Simulation summary

r²SCAN+U predicts that triclinic MnFeSnSb2(PO4)6 (P1, No. 1) (remark: the magnetic order is undecided) has a net spin moment of 0.0 μ_B/atom.
DFT (r2SCAN) gives cubic CoAs2 (cobalt arsenide) (Fm-3m, No. 225) a net spin moment of 0.1 μ_B/atom.
DFT (r2SCAN) predicts that hexagonal Mn2Os3Si (manganese osmium silicide) (P-62m, No. 189) has a net spin moment of 0.0 μ_B/atom.
DFT (r2SCAN) gives trigonal Zr30In5Bi18O (zirconium indium bismuth oxide) (P-31m, No. 162) a net spin moment of 0.0 μ_B/atom.
DFT (r2SCAN) gives Nd2ReO5 (I4/m) (remark: 4f moments left out) a net spin moment of 0.0 μ_B/atom.
DFT (r2SCAN) predicts that NaTaN2 (Pna21) has a net spin moment of 0.0 μ_B/atom.
DFT (r2SCAN) gives triclinic K6Li4Ba5Mg5H30 (P1, No. 1) a net spin moment of 0.0 μ_B/atom.
DFT (r2SCAN) gives monoclinic RbInO2 (rubidium indium oxide) (C2/c, No. 15) a net spin moment of 0.0 μ_B/atom.
r²SCAN+rVV10 predicts that tetragonal CaN4 (calcium nitride) (I41/amd, No. 141) has a net spin moment of 0.0 μ_B/atom.
DFT (r2SCAN) gives orthorhombic Mn2Co2Ni2SnGe (Pmmm, No. 47) a net spin moment of 1.4 μ_B/atom.
hybrid DFT (HSE06) gives CsTlTi2O5 (Cm) a net spin moment of 0.0 μ_B/atom.
r²SCANh predicts that orthorhombic Na2AuAs (sodium gold arsenide) (Cmcm, No. 63) has a net spin moment of 0.0 μ_B/atom.